DFT results

DFT-r2SCAN gives Sr3Cu2Si2 (C2/m) an unscreened plasma frequency of 2.65 eV, a Fermi velocity vF (rms) of 3.58 ×10⁵ m/s, a product of resistivity and mean free path of 27.3 ×10⁻¹⁶ Ω m², a smallest intraband plasma frequency of 1.64 eV, a Drude plasma energy (maximum over directions) of 3.34 eV and an electrical resistivity times electron mean free path (ρ·λ) for transport along the best axis of 18.0 ×10⁻¹⁶ Ω m².

DFT-r2SCAN gives Y5Au4Ga (P4/mmm) an unscreened plasma frequency of 4.32 eV, a Fermi velocity vF (rms) of 5.55 ×10⁵ m/s, a product of resistivity and mean free path of 15.6 ×10⁻¹⁶ Ω m², a smallest intraband plasma frequency of 3.49 eV, a Drude plasma energy (maximum over directions) of 4.68 eV and an electrical resistivity times electron mean free path (ρ·λ) for transport along the best axis of 13.4 ×10⁻¹⁶ Ω m².

DFT-r2SCAN predicts that Ti₂Co₂Ni (Cmcm) has an unscreened plasma frequency of 3.29 eV, a Fermi velocity vF (rms) of 3.09 ×10⁵ m/s, a product of resistivity and mean free path of 15.3 ×10⁻¹⁶ Ω m², a smallest intraband plasma frequency of 1.61 eV, a Drude plasma energy (maximum over directions) of 3.98 eV and an electrical resistivity times electron mean free path (ρ·λ) for transport along the best axis of 11.1 ×10⁻¹⁶ Ω m².

r2SCAN+rVV10 predicts that Ho₆MnTe₂ (P6̄2m) has an unscreened plasma frequency of 1.79 eV, a Fermi velocity vF (rms) of 2.74 ×10⁵ m/s, a product of resistivity and mean free path of 47.1 ×10⁻¹⁶ Ω m², a smallest intraband plasma frequency of 1.48 eV, a Drude plasma energy (maximum over directions) of 2.30 eV and an electrical resistivity times electron mean free path (ρ·λ) for transport along the best axis of 30.3 ×10⁻¹⁶ Ω m².

DFT-r2SCAN gives Pd2Sn4Sb (R-3m) an unscreened plasma frequency of 6.30 eV, a Fermi velocity vF (rms) of 8.77 ×10⁵ m/s, a product of resistivity and mean free path of 11.6 ×10⁻¹⁶ Ω m², a smallest intraband plasma frequency of 6.12 eV, a Drude plasma energy (maximum over directions) of 6.64 eV and an electrical resistivity times electron mean free path (ρ·λ) for transport along the best axis of 10.7 ×10⁻¹⁶ Ω m².

DFT-r2SCAN predicts that Cu₅Zn₂ (C2/c) has an unscreened plasma frequency of 7.94 eV, a Fermi velocity vF (rms) of 10.7 ×10⁵ m/s, a product of resistivity and mean free path of 8.73 ×10⁻¹⁶ Ω m², a smallest intraband plasma frequency of 6.85 eV, a Drude plasma energy (maximum over directions) of 8.83 eV and an electrical resistivity times electron mean free path (ρ·λ) for transport along the best axis of 7.17 ×10⁻¹⁶ Ω m².

DFT-r2SCAN gives V₂Rh₂Pd (P4/mbm) an unscreened plasma frequency of 2.86 eV, a Fermi velocity vF (rms) of 2.60 ×10⁵ m/s, a product of resistivity and mean free path of 18.0 ×10⁻¹⁶ Ω m², a smallest intraband plasma frequency of 2.10 eV, a Drude plasma energy (maximum over directions) of 3.98 eV and an electrical resistivity times electron mean free path (ρ·λ) for transport along the best axis of 9.49 ×10⁻¹⁶ Ω m².

DFT-r2SCAN predicts that CaLa₂In (P4/mmm) has an unscreened plasma frequency of 2.87 eV, a Fermi velocity vF (rms) of 3.55 ×10⁵ m/s, a product of resistivity and mean free path of 22.2 ×10⁻¹⁶ Ω m², a smallest intraband plasma frequency of 1.72 eV, a Drude plasma energy (maximum over directions) of 3.29 eV and an electrical resistivity times electron mean free path (ρ·λ) for transport along the best axis of 17.4 ×10⁻¹⁶ Ω m².

DFT-r2SCAN predicts that Sc₃NbN₄ (Cmmm) has an unscreened plasma frequency of 5.20 eV, a Fermi velocity vF (rms) of 6.95 ×10⁵ m/s, a product of resistivity and mean free path of 13.2 ×10⁻¹⁶ Ω m², a smallest intraband plasma frequency of 4.68 eV, a Drude plasma energy (maximum over directions) of 5.50 eV and an electrical resistivity times electron mean free path (ρ·λ) for transport along the best axis of 12.0 ×10⁻¹⁶ Ω m².

DFT-r2SCAN gives Ti₆AgIn₅ (Cmmm) an unscreened plasma frequency of 2.73 eV, a Fermi velocity vF (rms) of 4.52 ×10⁵ m/s, a product of resistivity and mean free path of 30.7 ×10⁻¹⁶ Ω m², a smallest intraband plasma frequency of 1.65 eV, a Drude plasma energy (maximum over directions) of 3.23 eV and an electrical resistivity times electron mean free path (ρ·λ) for transport along the best axis of 21.9 ×10⁻¹⁶ Ω m².

DFT-r2SCAN predicts that BaAg₃In₂ (P6/mmm) has an unscreened plasma frequency of 4.72 eV, a Fermi velocity vF (rms) of 5.93 ×10⁵ m/s, a product of resistivity and mean free path of 14.9 ×10⁻¹⁶ Ω m², a smallest intraband plasma frequency of 4.07 eV, a Drude plasma energy (maximum over directions) of 5.80 eV and an electrical resistivity times electron mean free path (ρ·λ) for transport along the best axis of 11.3 ×10⁻¹⁶ Ω m².

DFT-r2SCAN gives Y₂GaGe (Amm2) an unscreened plasma frequency of 2.51 eV, a Fermi velocity vF (rms) of 4.13 ×10⁵ m/s, a product of resistivity and mean free path of 34.6 ×10⁻¹⁶ Ω m², a smallest intraband plasma frequency of 1.02 eV, a Drude plasma energy (maximum over directions) of 4.00 eV and an electrical resistivity times electron mean free path (ρ·λ) for transport along the best axis of 14.1 ×10⁻¹⁶ Ω m².

DFT-r2SCAN predicts that Sc₂NiAu₃ (P4mm) has an unscreened plasma frequency of 4.29 eV, a Fermi velocity vF (rms) of 5.02 ×10⁵ m/s, a product of resistivity and mean free path of 14.0 ×10⁻¹⁶ Ω m², a smallest intraband plasma frequency of 4.25 eV, a Drude plasma energy (maximum over directions) of 4.30 eV and an electrical resistivity times electron mean free path (ρ·λ) for transport along the best axis of 13.9 ×10⁻¹⁶ Ω m².

DFT-r2SCAN predicts that ZrGaSb (Fdd2) has an unscreened plasma frequency of 4.47 eV, a Fermi velocity vF (rms) of 7.19 ×10⁵ m/s, a product of resistivity and mean free path of 18.4 ×10⁻¹⁶ Ω m², a smallest intraband plasma frequency of 4.37 eV, a Drude plasma energy (maximum over directions) of 4.64 eV and an electrical resistivity times electron mean free path (ρ·λ) for transport along the best axis of 16.5 ×10⁻¹⁶ Ω m².

DFT-r2SCAN gives RuIrZnGa (F-43m) an unscreened plasma frequency of 6.92 eV, a Fermi velocity vF (rms) of 5.17 ×10⁵ m/s, a product of resistivity and mean free path of 6.39 ×10⁻¹⁶ Ω m² and a current spin polarisation P of 0.0 %.

r2SCAN+rVV10 predicts that Y₃HfSb₄ (P2/c) has an unscreened plasma frequency of 3.60 eV, a Fermi velocity vF (rms) of 7.28 ×10⁵ m/s, a product of resistivity and mean free path of 27.9 ×10⁻¹⁶ Ω m², a smallest intraband plasma frequency of 3.52 eV, a Drude plasma energy (maximum over directions) of 3.70 eV and an electrical resistivity times electron mean free path (ρ·λ) for transport along the best axis of 26.8 ×10⁻¹⁶ Ω m².